paratellurite (tellurium dioxide); r²SCAN; highest hole effective mass in any crystal direction: 2.44 m_0; vertical energy spacing from the valence band edge to the next band below: 0.50 eV; smallest vertical gap to the next band up among states near the conduction band edge: 0.71 eV; minimum splitting between the top two valence bands near the VBM: 0.04 eV; energy separation between the CBM and the opposite-spin conduction band edge: 0.00 eV; energy separation between the VBM and the opposite-spin valence band edge: 0.00 eV
Cd5Se4I2 (Pm); r²SCAN; highest hole effective mass in any crystal direction: 19.26 m_0; vertical energy spacing from the valence band edge to the next band below: 0.10 eV; smallest vertical gap to the next band up among states near the conduction band edge: 1.30 eV; minimum splitting between the top two valence bands near the VBM: 0.03 eV
Ge3Te2I2 (R-3m); r²SCAN+rVV10; highest hole effective mass in any crystal direction: 1.69 m_0; vertical energy spacing from the valence band edge to the next band below: 0.89 eV; smallest vertical gap to the next band up among states near the conduction band edge: 0.00 eV; minimum splitting between the top two valence bands near the VBM: 0.51 eV
LiYI4 (P2/m); r²SCAN+rVV10; highest hole effective mass in any crystal direction: 7.51 m_0; vertical energy spacing from the valence band edge to the next band below: 0.13 eV; smallest vertical gap to the next band up among states near the conduction band edge: 1.32 eV; minimum splitting between the top two valence bands near the VBM: 0.01 eV; energy separation between the CBM and the opposite-spin conduction band edge: 0.00 eV; energy separation between the VBM and the opposite-spin valence band edge: 0.00 eV
delafossite AgScO2 (R-3m); r²SCAN; highest hole effective mass in any crystal direction: 1.30 m_0; vertical energy spacing from the valence band edge to the next band below: 1.11 eV; smallest vertical gap to the next band up among states near the conduction band edge: 2.04 eV; minimum splitting between the top two valence bands near the VBM: 1.01 eV; averaged effective mass of the heavier carrier type (electron or hole): 0.94 m_0; heavier-to-lighter carrier mean effective mass ratio: 1.50
Tl2InCrI6 (R-3); r²SCAN; highest hole effective mass in any crystal direction: 1.05 m_0; m*_DOS,h: 1.80 m_0; vertical energy spacing from the valence band edge to the next band below: 0.01 eV; minimum splitting between the top two valence bands near the VBM: 0.00 eV
TlYS2 (R-3m); r²SCAN+rVV10; highest hole effective mass in any crystal direction: 0.60 m_0; vertical energy spacing from the valence band edge to the next band below: 1.15 eV; smallest vertical gap to the next band up among states near the conduction band edge: 0.11 eV; minimum splitting between the top two valence bands near the VBM: 1.06 eV
BeGa2O4 (P-3m1); r²SCAN; highest hole effective mass in any crystal direction: 1.79 m_0; vertical energy spacing from the valence band edge to the next band below: 0.62 eV; smallest vertical gap to the next band up among states near the conduction band edge: 3.04 eV; minimum splitting between the top two valence bands near the VBM: 0.38 eV
orthorhombic InS (Pnnm); r²SCAN; highest hole effective mass in any crystal direction: 0.87 m_0; vertical energy spacing from the valence band edge to the next band below: 0.97 eV; smallest vertical gap to the next band up among states near the conduction band edge: 0.64 eV; minimum splitting between the top two valence bands near the VBM: 0.57 eV
SrMnZnAs2 (P3m1); r²SCAN; highest hole effective mass in any crystal direction: 0.82 m_0; vertical energy spacing from the valence band edge to the next band below: 0.28 eV; smallest vertical gap to the next band up among states near the conduction band edge: 0.21 eV; minimum splitting between the top two valence bands near the VBM: 0.22 eV
NaMgSb (Pnma); r²SCAN+rVV10; highest hole effective mass in any crystal direction: 2.23 m_0; vertical energy spacing from the valence band edge to the next band below: 0.19 eV; smallest vertical gap to the next band up among states near the conduction band edge: 0.00 eV; minimum splitting between the top two valence bands near the VBM: 0.02 eV; averaged effective mass of the heavier carrier type (electron or hole): 0.59 m_0
Ga2AsS2 (P-3m1); r²SCAN+rVV10; highest hole effective mass in any crystal direction: 3.10 m_0; vertical energy spacing from the valence band edge to the next band below: 0.35 eV; smallest vertical gap to the next band up among states near the conduction band edge: 0.10 eV; minimum splitting between the top two valence bands near the VBM: 0.25 eV; average in-plane hole effective mass: 3.10 m_0
cristobalite-type boron arsenate; r²SCAN; highest hole effective mass in any crystal direction: 3.46 m_0; vertical energy spacing from the valence band edge to the next band below: 0.30 eV; smallest direct gap between the first and second conduction bands near the band edge: 2.98 eV; minimum splitting between the top two valence bands near the VBM: 0.00 eV
MgBeSe2 (I-42d); r²SCAN; highest hole effective mass in any crystal direction: 0.92 m_0; m*_DOS,h: 1.32 m_0; vertical energy spacing from the valence band edge to the next band below: 0.07 eV; minimum splitting between the top two valence bands near the VBM: 0.00 eV
Mn2ZnAs2 (C2/m); r²SCAN+rVV10; highest hole effective mass in any crystal direction: 2.11 m_0; vertical energy spacing from the valence band edge to the next band below: 0.47 eV; smallest vertical gap to the next band up among states near the conduction band edge: 0.76 eV; minimum splitting between the top two valence bands near the VBM: 0.14 eV
magnesium cyanamide (R-3m); r²SCAN; highest hole effective mass in any crystal direction: 1.691 m_0; vertical energy spacing from the valence band edge to the next band below: 0.00 eV
Rb2Au3TlSb2 (R-3m); r²SCAN+rVV10; highest hole effective mass in any crystal direction: 1.34 m_0; vertical energy spacing from the valence band edge to the next band below: 0.28 eV; smallest vertical gap to the next band up among states near the conduction band edge: 1.05 eV; minimum splitting between the top two valence bands near the VBM: 0.11 eV
BaPb2(AsO4)2 (R-3m); r²SCAN; highest hole effective mass in any crystal direction: 2.96 m_0; vertical energy spacing from the valence band edge to the next band below: 0.17 eV; smallest vertical gap to the next band up among states near the conduction band edge: 0.86 eV; minimum splitting between the top two valence bands near the VBM: 0.00 eV
ordered Hg0.5Zn0.5S (Pmc21); r²SCAN+rVV10; highest hole effective mass in any crystal direction: 1.57 m_0; vertical energy spacing from the valence band edge to the next band below: 0.13 eV; smallest vertical gap to the next band up among states near the conduction band edge: 1.17 eV; minimum splitting between the top two valence bands near the VBM: 0.04 eV; averaged effective mass of the heavier carrier type (electron or hole): 0.67 m_0
ordered Cd0.5Zn0.5SiO3 (C2/c); r²SCAN; highest hole effective mass in any crystal direction: 15.48 m_0; vertical energy spacing from the valence band edge to the next band below: 0.38 eV; smallest vertical gap to the next band up among states near the conduction band edge: 2.51 eV; minimum splitting between the top two valence bands near the VBM: 0.13 eV; energy separation between the CBM and the opposite-spin conduction band edge: 0.00 eV; energy separation between the VBM and the opposite-spin valence band edge: 0.00 eV
indium oxybromide (Pmmn); r²SCAN+rVV10; highest hole effective mass in any crystal direction: 5.105 m_0; vertical energy spacing from the valence band edge to the next band below: 0.13 eV; mean conduction-band effective mass parallel to the layers: 0.28 m_0
KAg2SbS4 (I-42m); r²SCAN; highest hole effective mass in any crystal direction: 0.97 m_0; vertical energy spacing from the valence band edge to the next band below: 1.15 eV; smallest direct gap between the first and second conduction bands near the band edge: 2.11 eV; minimum splitting between the top two valence bands near the VBM: 0.99 eV; energy separation between the CBM and the opposite-spin conduction band edge: 0.00 eV; energy separation between the VBM and the opposite-spin valence band edge: 0.00 eV
Ge2TeSe (P21/m); r²SCAN+rVV10; highest hole effective mass in any crystal direction: 1.22 m_0; vertical energy spacing from the valence band edge to the next band below: 0.38 eV; smallest vertical gap to the next band up among states near the conduction band edge: 0.81 eV; minimum splitting between the top two valence bands near the VBM: 0.19 eV; average in-plane hole effective mass: 0.48 m_0
magnesium orthostannate (Pbam); r²SCAN; highest hole effective mass in any crystal direction: 3.977 m_0; vertical energy spacing from the valence band edge to the next band below: 0.28 eV